monoclinic ZrO2 [P21/c], N on O's site, on the 4e site with 3 Zr + 1 O neighbours at a mean 2.21 Å | HSE06 | distance from the N atom to its nearest neighbour, O (charge +2) 1.37 Å | displacement of the N atom from the lattice site (charge +2) 0.70 Å | distance from the N atom to its nearest neighbour, O (charge +1) 1.48 Å | displacement of the N atom from the lattice site (charge +1) 0.59 Å | distance from the N atom to its nearest neighbour, Zr (charge 0) 2.13 Å | displacement of the N atom from the lattice site (charge 0) 0.04 Å
HfZrO4 [Cmmm], N on O's site, on the 4g site with 1 Hf + 2 Zr neighbours at a mean 2.10 Å | r2SCAN | distance from the N atom to its nearest neighbour, O (charge +5) 1.27 Å | displacement of the N atom from the lattice site (charge +5) 1.95 Å
wurtzite beryllium oxide, N-for-O substitution | DD-RSH-CAM | distance from the N atom to its nearest neighbour, O (charge +5) 1.38 Å | displacement of the N atom from the lattice site (charge +5) 1.70 Å | distance from the N atom to its nearest neighbour, O (charge +4) 1.29 Å | displacement of the N atom from the lattice site (charge +4) 1.64 Å | distance from the N atom to its nearest neighbour, O (charge +3) 1.25 Å | displacement of the N atom from the lattice site (charge +3) 1.32 Å
hafnium oxide (HfO₂) [P4₂/nmc, no. 137], N-for-O substitution | DD-RSH-CAM | distance from the N atom to its nearest neighbour, O (charge +2) 1.38 Å | displacement of the N atom from the lattice site (charge +2) 1.29 Å | distance from the N atom to its nearest neighbour, O (charge +1) 1.46 Å | displacement of the N atom from the lattice site (charge +1) 0.01 Å | distance from the N atom to its nearest neighbour, Hf (charge -1) 2.05 Å | displacement of the N atom from the lattice site (charge -1) 0.11 Å
tetragonal lead titanate [P4mm, no. 99], N-for-O substitution, Wyckoff position 2c, coordinated by 2 Ti at an average distance of 1.97 Å | r2SCAN | distance from the N atom to its nearest neighbour, O (charge +2) 1.34 Å | displacement of the N atom from the lattice site (charge +2) 0.18 Å
sapphire (alumina), N-for-O substitution | DD-RSH-CAM (remark: this charge state isn't settled) | distance from the N atom to its nearest neighbour, O (charge +5) 1.23 Å | displacement of the N atom from the lattice site (charge +5) 1.55 Å | distance from the N atom to its nearest neighbour, O (charge +4) 1.33 Å | displacement of the N atom from the lattice site (charge +4) 1.55 Å | distance from the N atom to its nearest neighbour, Al (charge 0) 1.90 Å | displacement of the N atom from the lattice site (charge 0) 0.05 Å